First-principles data

Calculations on a 3-atom Bi nanocluster on a bare rutile TiO2(110) support (lowest-energy structure found, unreacted with the surface) with rev-vdW-DF2 (remark: the same calculation in r2SCAN+rVV10 missed its lab check; depends on the slab's thickness) yield a binding energy per atom against isolated adatoms (positive if bound) of 1.26 eV, an energy to detach one atom as an isolated adatom of 2.11 eV and a binding energy per atom against free atoms (positive if bound) of 2.37 eV.

With r2SCAN, we obtain for an O atom (bonded to 4 In; 3.20 Å from the defect) at an O vacancy holding two H (charge 0; as two H on metals; the missing O was bonded to 2 In and 1 Ga; nearest metals In at 1.8 Å, In at 2.1 Å, Ga at 2.9 Å, In at 3.2 Å and In at 3.5 Å) in amorphous In-Ga-Zn oxide (In:Ga:Zn = 10:1:1) (remark: not checked against measurements; a learned potential made the glass; with the core hole its sign may differ) an initial-state O 1s binding-energy shift (relative to its element's mean in the defect-free film) of 0.20 eV and an initial-state O 1s binding-energy shift (relative to the same atom without the defect) of 0.16 eV.

With PBEsol on rescaled r²SCAN geometries, we obtain for oxygen trapped by the niobium vacancy in Nb2N (No. 162) (O with 5 Nb and 2 N neighbors) (remark: not checked against measurements) a binding energy of interstitial O to the vacancy (positive if they attract, without zero-point energy) of 1.19 eV and a binding energy of interstitial O to the vacancy (positive if they attract, with zero-point energy from r2SCAN) of 1.18 eV.

With HSE06 ΔSCF on r²SCAN+rVV10 geometries, we obtain for a surface Ga atom (bonded to 3 As, and to N of the adsorbate; 0.4 Å below the adsorbate-free surface's top heavy atom) beside intact adsorbed N2H4 on bare GaAs(110) surface (0.74 nm⁻² coverage) (remark: its lab check passed, but had no case like this; its calibration, in a metal, may not carry over) a core-level Ga 2p3/2 binding energy (from the vacuum level of the adsorbate-free surface, calibrated to one measured line) of 1121.88 eV.

Calculations on the band of the Mo-Cl stretch of Cl bonded to Mo (one mode per cell) at the reacting site after the step MoO2Cl2 → MoO2Cl* + Cl* on adsorbate-free bixbyite-structure In2O3(111) (supercell cross-section 1.8 nm²) with r²SCAN+rVV10 (remark: not checked against measurements; other bonds also changed, which the equation doesn't show; noisy force constants; the product may have lower forms) yield an infrared intensity (per cell, field normal to the surface) of 79 km/mol.

Calculations on interstitial oxygen at a coherent (111) twin boundary in Ge (No. 227) (charge state 0) with HSE06 on r²SCAN geometries (VASP) (remark: not checked against measurements) yield a segregation energy (on the lowest site in the fault, negative if bound) of -0.096 eV.

Calculations on Cr on Ge's site in rutile GeO2 (P42/mnm) (net spin 1 μB at charge +1 and 2 μB at charge 0) with DD-r²SCAN (remark: a lower electronic state was found; such values missed their lab check) yield an emission width at 0 K (electron capture at charge +1) of 0.60 eV.

With RPBE on r²SCAN geometries, we obtain for Ti substituting for Ni in Ni3Si (No. 221) (chemical potentials bounded by the elemental phases or spontaneous vacancy formation, competing compounds not considered) (remark: not checked against measurements) a solution energy (Ni-rich, Ti from bulk Ti) of -0.12 eV and a solution energy (Si-rich, Ti from bulk Ti) of -0.69 eV.

Calculations on the product complex of the gas-phase ligand exchange PtH(CH3)(CO)2 + AlH3 → PtH2(CO)2 + AlH2(CH3) (singlet) with ωB97X-D3(BJ) yield a Al-C distance (bond that the reaction forms) of 1.95 Å and a Al-C Mayer bond order (bond that the reaction forms) of 1.10.

With LC-ωPBE-D3(BJ)/SMD//B3LYP-D4, we obtain for the Si(OH)3-Ge(GeH3)3 + HO2⁻ reaction in aqueous solution (Si–Ge bond oxidation, SiGe cluster model) (3 extra explicit H2O, [etchant] = 1 M, multistep oxidation pathway) (remark: this method missed its lab check; a structure keeps a stray imaginary mode) a Gibbs energy of the reactant complex relative to the separated reactants (25 °C) of -17.2 kJ/mol.

With r²SCAN with half a core hole, we obtain for an O atom (neighbours Ga at 1.80 Å (which has 4 O), Zn at 1.94 Å (4 O), Zn at 1.99 Å (5 O); 3.3 Å from the defect) at an O vacancy (charge 0; the missing O was bonded to 2 In, 1 Ga and 1 Zn; nearest metals Ga at 1.5 Å, Zn at 1.8 Å, In at 2.0 Å, In at 2.5 Å and Zn at 3.3 Å) in InGaZnO4 (amorphous, quench rate = 3 K/ps) (convolved with a 1 eV broadening function, energies calibrated on the observed peak of ZnO) (remark: not checked against measurements; a learned potential made the glass) a peak cross-section of the O K-edge absorption (1st of 3 peaks) of 0.94 Mb, a peak cross-section of the O K-edge absorption (2nd of 3 peaks) of 1.20 Mb and a peak cross-section of the O K-edge absorption (3rd of 3 peaks) of 0.47 Mb.

With HSE06 on r²SCAN geometries, we obtain for an O atom (bonded to 3 Ga at 1.86 to 1.97 Å) in indium gallium oxide (amorphous, 1 In per 5 Ga) (non-defective cell, melt-quench realization 8) (remark: such values missed their lab check; a learned potential made the glass) a quadrupole coupling C_Q of ¹⁷O of 5.66 MHz.

Calculations on Ta substituting for Hf next to C substituting for O in ferroelectric orthorhombic HfO2 (charge 0, spin 1/2, on the O site with 3 Hf at a mean 2.10 Å, about C1 symmetry, nucleus: O with 3 Hf at 2.03 to 2.13 Å, 2.91 Å from the atom with the most spin) with HSE06 (remark: this charge is never the stable one; the electron may be partly the host's own) yield an isotropic ¹⁷O hyperfine coupling a of -8.78 MHz, an axial ¹⁷O hyperfine coupling b (A∥ = a + 2b) of -2.74 MHz, a quadrupole coupling eQVzz/h of ¹⁷O of 1.80 MHz, a field-gradient asymmetry η of 0.75, a net spin on the atom (in its Voronoi cell) of 0.017 electrons and a net s spin on the atom (in its PAW sphere) of 0.001 electrons.

With PBEsol, we obtain for Hf at a substitutional site in bcc Nb (remark: a doubtful electronic state; this method missed its lab check) a relaxation volume of 3.4 Å³.

With ωB97M-V/SMD//B3LYP-D4, we obtain for aqueous acid attack by H3O⁺ on cluster-modeled AlP (AlCl2(H2O)-PH2) with hydrolytic Al-P bond rupture (reactants plus 3 explicit H2O, etchant conc. 1 M, hydrolysis route) (remark: this method missed its lab check; the vibrations don't confirm a saddle; includes the metal's uptake of water; the metal may hold too few waters) a Gibbs energy of the second transition state relative to the separated reactants (Al-P breaks, 25 °C) of -71.1 kJ/mol.

Calculations on the aqueous cleavage of the Si-O bond of Si-OH at a bridgehead of the cage Si(OSiH2O)3SiH (a cluster model of SiO2) by acid hydrolysis with H3O⁺ (3 additional explicit water molecules, 1 M etchant, associative mechanism) with LC-ωPBE-D3(BJ)/SMD//B3LYP-D4 (remark: this method missed its lab check; probably too high, as the hydronium must stay beside the bond) yield a Gibbs energy barrier at 25 °C (largest rise from the reactants or any minimum reached first) of 83.9 kJ/mol and a log10 of the Eyring rate per bond in s⁻¹ (25 °C, 1 mol/L of etchant) of -1.9.

With r²SCAN+rVV10, we obtain for atomic N adsorbed on Si(111), with one OH on each top Si atom (adsorbate density 0.87 nm^-2) (remark: a self-trapped state could be lower; the gap nearly closes, so it's sensitive to the cell and method; an idealized termination; a bond of the surface opens) a vacuum level shift on adsorption of -0.15 eV and a magnitude of the adsorbate's Hirshfeld spin moment of 0.02 μB.

Calculations on a single Fe adatom at a close-packed step on vicinal Mo(110) with transition-state theory on RPBE with r²SCAN+rVV10's prefactor (remark: the same calculation in r2SCAN+rVV10 missed its lab check on barriers) yield a rate per path of hopping along the step's foot (25 °C) of 67000 s⁻¹, a rate per path of hopping along the step's foot (100 °C) of 2.3e+06 s⁻¹, a rate per path of hopping along the step's foot (250 °C) of 1.3e+08 s⁻¹ and a rate per path of hopping along the step's foot (400 °C) of 1.2e+09 s⁻¹.

Calculations on an O vacancy near the HfO2/Ga-terminated GaAs(001) interface (5.7 Å into the amorphous HfO2 from interface 2, the lower cation-terminated (001) face of GaAs against HfO2, at a site bonded to 3 Hf) with HSE06 (remark: one site in one model; shallow levels aren't counted; includes a wider rearrangement of the stack; the defect moves or rebonds away from this site; a lower structure may be missing) yield a stable charge across the gap of GaAs of 2 e.

Calculations on tetragonal P4mm PbTiO3 (001) grown on a SrO-terminated SrRuO3(001) bottom electrode and capped with a Pd(001) top electrode, in short circuit (17 cation planes thick, ending in TiO2, cubic perovskite SrRuO3 and fcc Pd strained to fit the film, abrupt single-domain model, polarized toward the top interface) with r²SCAN+rVV10 (remark: not checked against measurements; sensitive to spin; a band edge is near the Fermi level in r2SCAN+rVV10, so carriers may spill into the film) yield an out-of-plane electric field in the film (negative if it opposes the polarization) of -4.3 MV/cm.

Calculations on the aqueous cleavage of the Ti-N bond of Ti(OOH)(OH)2-NHTi(OH)3 (a cluster model of titanium nitride in peroxide) by OH⁻ (reactants plus 3 explicit H2O, etchant conc. 1 M, hydrolysis route) with r²SCAN-D4/SMD//B3LYP-D4 (remark: this method missed its lab check; the metal has fewer neighbors than in many solids, so may react far more easily than its film; the metal may hold too few waters; ωB97M-V's barriers on metals are below measured ones; forms with a further bridge, which can be much lower, were left out) yield a Gibbs energy barrier at 25 °C (largest rise from the reactants or any minimum reached first) of 13.9 kJ/mol and a log10 of the Eyring rate per bond in s⁻¹ (25 °C, 1 mol/L of etchant) of 10.4.

Calculations on the band of the Hf-N stretch of NH bonded to Hf and N (mixed with the motion of the slab's own bonds; one mode per cell) at the reacting site after the step O-HfCl3* + Me2NNH2 → O-HfCl2(NHNMe2)* + HCl (earlier: HfCl4 binds at O-H and loses Cl as HCl) on OH-terminated α-cristobalite SiO2(101) with 4.9 single Si-OH groups per nm² (supercell cross-section 1.6 nm²) with PBEsol (remark: not checked against measurements; the product may have lower forms; less sure, as it couples to atoms that were held; rough, from few k-points) yield an infrared intensity (per cell, summed over both in-plane directions) of 44 km/mol.

Calculations on an O atom (bonded to 4 In; 2.79 Å from the defect) at an O vacancy holding two H (charge 0; as two H on metals; the missing O was bonded to 2 In and 2 Zn; nearest metals In at 2.1 Å, Zn at 2.3 Å, In at 2.4 Å, Zn at 2.6 Å and Zn at 3.7 Å) in amorphous In-Ga-Zn oxide (In:Ga:Zn = 5:1:3) with HSE06 on r²SCAN geometries (remark: such values missed their lab check; a learned potential made the glass; the sign means little, as η is near 1) yield a quadrupole coupling C_Q of ¹⁷O of -2.71 MHz.

Calculations on a single C adatom on a WS2 monolayer with r²SCAN+rVV10 yield a distance to the nearest S atom (at its lowest site) of 1.71 Å, a height above the clean surface's outermost atom (at its lowest site) of 1.69 Å, a Bader charge (at its lowest site) of -0.21 e and a magnitude of its Hirshfeld spin moment (at its lowest site) of 1.26 μB.